First-principles data

crystal & symmetry & system & experimental value & method & remark & result \\
\hline
3R-ScAgO2 & - & (11-20) slab, 9.6 Å film & - & MGGAC & - & calculated minimum direct band gap 2.745 eV \\
GaAs & - & Ti at the Ga position (Ti_{Ga}), 1 in 16 & - & PBEsol+DMFT & - & largest persistent d-electron local moment in the paramagnet 0.993 μ_B; largest instantaneous d-shell magnetic moment 1.617 μ_B \\
BaIrRhP2 & I-4m2 & neutral Ir vacancy, 25-atom cell & - & DFT-PBEsol & - & density of states within about 0.4 eV of the Fermi energy 0.532 states/eV per atom \\
orthorhombic SiSe2 & Ibam & Mg at the Si position (Mg_{Si}), 1 in 12 & undoped SiSe2 (phase not stated): band gap = 2.4 eV & r2SCANh & - & calculated max. energy gap near EF 2.070 eV; net spin magnetization integrated over the cell 1.978 μ_B; largest local magnetic moment (spin contribution) 0.210 μ_B \\
RuCoNi & C2/m & (100) surface, 10.5 Å film & - & HISS & doubtful: it includes the strain energy of another functional's geometry & surface energy 1.90 J/m^2 \\
RaSr2F6 & I4/mmm & - & - & PET-MAD-S 1.6+D3(BJ) (machine-learned potential) & - & single-crystal elastic constant C44 31.26 GPa; Poisson's ratio νH in the Hill approximation 0.292; longitudinal acoustic velocity (polycrystalline average) 4.272 km s⁻¹; transverse sound velocity vt of the polycrystalline aggregate 2.316 km s⁻¹; elastic Debye temperature θD 294.6 K \\
Nb5W2 & I4/mmm & neutral Nb vacancy (V_{Nb}) (site 1 of 3), 35-atom cell & - & DFT-r2SCAN & - & avg. 1NN radial relaxation around the defect (+ outward, − inward) -0.085 Å; displacement d_max of the most displaced host atom 0.088 Å \\
D022 NbPd3 & I4/mmm & Re substituting for Pd (site 1 of 2), 1 in 27 & - & r2SCAN+SOC & doubtful: it includes the strain energy of another functional's geometry & substitution energy E_sub 1.40 eV \\
Ti6O & Cmmm & (010) slab, 8.1 Å film & - & WC & doubtful: it includes the strain energy of another functional's geometry & surface energy 2.89 J/m^2 \\
NaAg3HfS4 & P-43m & neutral Na vacancy (V_{Na}), 36-atom cell & - & DFT-r2SCAN & - & avg. 1NN radial relaxation around the defect (+ outward, − inward) 0.058 Å; displacement d_max of the most displaced host atom 0.058 Å \\
Mg2Cr2Fe4B7C & Fmm2 & middle pair & - & DFT-r2SCAN & doubtful: the cells may be in different spin or electronic states, so their differences needn't come from the stated change & density of states within about 0.4 eV of the Fermi energy 0.440 states/eV per atom; spin polarization ratio near the Fermi energy 0.94 %; net spin magnetization integrated over the cell 17.4 μ_B \\
Ag4Sn & I4/m & - & - & DFT-PBEsol & - & atomic volume 17.8 Å³/atom \\
NiPS & Pca21 & - & - & BLYP & - & density of states within about 0.4 eV of the Fermi energy 0.572 states/eV per atom \\
Sn5HgSe6 & C2/m & (010) surface, 18.8 Å film & - & optPBE-vdW & doubtful: it includes the strain energy of another functional's geometry & surface energy 0.39 J/m^2 \\
CaMoO4 & P4/nbm & - & CaMoO4 (I41/a): formation enthalpy = -372.3 kcal/mol (298 K) & DFT (LDA) & doubtful: it includes the strain energy of another functional's geometry & E_form -2.85 eV per atom \\
Zn4Si3GeO12 & P-1 & - & - & DFT (LDA) & doubtful: it includes the strain energy of another functional's geometry & E_form -2.29 eV per atom \\